First-principles data

When Sr$_{2}$N (R-3m, #166) ([0001] axis strained uniaxially by +0.8%) is calculated with PW91, the density of states within about 0.2 eV of the Fermi energy is 0.324 states/eV per atom, the average v$_{F}$ is 4.656 10⁵ m/s, the strain energy per atom is 0.175 meV/atom and the σ (uniaxial, tension positive) is 0.324 GPa. When V2TaWC4 (C2/m) is calculated with PBEsol, the density of states within about 0.2 eV of the Fermi energy is 0.437 states/eV per atom. We ran PBE on Ca3Pt3CdPb (R-3m) and found that its density of states within about 0.2 eV of the Fermi energy is 0.455 states/eV per atom. We ran RPBE on a freestanding sheet of W$_{3}$NbSe$_{8}$ (at the lattice parameters of NbW$_{3}$S$_{8}$) and found that its density of states within about 0.2 eV of the Fermi energy is 0.422 states/eV per atom. We ran PBE on CoMo (R-3m, #166) (at the lattice parameters of MoRu) and found that its density of states within about 0.2 eV of the Fermi energy is 1.412 states/eV per atom, its average v$_{F}$ is 3.580 10⁵ m/s, its spin polarization near the Fermi level is -18.80 %, its largest single-site spin moment (m$_{max}$) is 1.265 Bohr magnetons, its isotropically averaged Drude plasma energy is 6.660 eV and its free-carrier plasma energy in the ab plane is 7.033 eV. We ran LDA on Sn$_{2}$CSi (P-4m2, #115) and found that its density of states within about 0.2 eV of the Fermi energy is 0.109 states/eV per atom. We ran r2SCAN+rVV10 on ZrHfSe$_{3}$Te (P3m1, #156) (biaxial ε$_{∥}$ = +1%, (0001) plane) and found that its density of states within about 0.2 eV of the Fermi energy is 0.113 states/eV per atom. When Si$_{3}$C$_{2}$Sn (P3m1, #156) (external pressure of 4 GPa) is calculated with r2SCAN+rVV10 (remark: doubtful: the k-mesh, or the interpolation on it, may be too coarse), the density of states within about 0.2 eV of the Fermi energy is 0.263 states/eV per atom.